DFT results

crystal & space group & case & method & remark & energy of formation [eV/atom] & experiment \\
\hline
SbCrO3 & R32 & - & PBE & - & -1.40 & - \\
Fe3PtNi2 & C2/m & - & PBEsol & - & -0.11 & - \\
FeCoB & Fmmm & - & PBEsol & - & -0.33 & - \\
Sc3S2N & Immm & - & r2SCAN & doubtful: it includes the strain energy of another functional's geometry & -2.06 & - \\
GeSb2Te4 & R-3m & - & PBE & - & 0.00 & formation enthalpy = -79.14 kJ/mol (layered tetradymite-like, 298 K, silver-saturated, extrapolated from 455-505 K, EMF of galvanic cells) \\
GaAlNP & P3m1 & - & PET-OMat-S (machine-learned potential) & - & -0.48 & - \\
Ca4BiSbO & Cmcm & - & PBE & - & -1.58 & - \\
WHfS2Se2 & Pm & - & r²SCAN+D3(BJ) & - & -1.02 & - \\
InGaAs2 & Cm & - & PBE & doubtful: it includes the strain energy of another functional's geometry & -0.28 & - \\
Ga2InN3 & P21/m & - & RPBE & doubtful: it includes the strain energy of another functional's geometry & 0.28 & - \\
iridarsenite (IrAs2) & P21/c & - & r2SCAN & - & -0.57 & - \\
TiNb3Li4 & Im-3m & - & PBEsol & - & 0.63 & - \\
BaSrZr2O6 & I-42m & - & PBE & - & -3.29 & - \\
SnGeSi4O12 & C2 & - & MACE-MPA-0 (machine-learned potential) & - & -2.51 & - \\
WMoGe2Si2 & Amm2 & - & PET-OMat-S (machine-learned potential) & - & -0.19 & - \\
NbWTe3S & - & nanosheet & SevenNet-0 (machine-learned potential) & - & -0.50 & - \\